DFT results

r²SCAN predicts that LaRhSiO (P4/nmm) has a compression modulus of 99 GPa.
r²SCAN predicts that Ni9Ge2Si (P4/mmm) has a compression modulus of 223 GPa.
r²SCAN predicts that Cu2Mg11S12 (P-3m1) has a compression modulus of 80 GPa.
r²SCAN gives TiRh4Al (I4/mmm) a compression modulus of 237 GPa.
r²SCAN predicts that TiNi3PtAl (I4/mmm) has a compression modulus of 209 GPa.
r²SCAN gives BeZn2P2 (P42/nmc) a compression modulus of 84 GPa.
r²SCAN predicts that V2ReCo (P4/mmm) has a compression modulus of 249 GPa.
GGA-PBEsol predicts that Mg2IrAl2 (P4/nmm) has a compression modulus of 78 GPa.
r²SCAN predicts that antiperovskite Ca3SnO has a compression modulus of 60 GPa.
GGA-PBEsol gives YRu2Si2 (I4/mmm) a compression modulus of 163 GPa.
r2SCAN+rVV10 gives La5P4Br (I4/m) a compression modulus of 74 GPa.
r²SCAN gives NiTi2Te6 (P-3m1) a compression modulus of 30 GPa.
GGA-PBEsol gives BiInHf2O8 (P2) a compression modulus of 151 GPa.
r²SCAN predicts that Ti2SiC (R-3m) has a compression modulus of 166 GPa.
r²SCAN gives Zr3P (I-4) a compression modulus of 128 GPa.
r²SCAN predicts that ZnS (Pbam) has a compression modulus of 73 GPa. When ZnS (zincblende, F-43m) is measured, the bulk modulus is 77.6 GPa.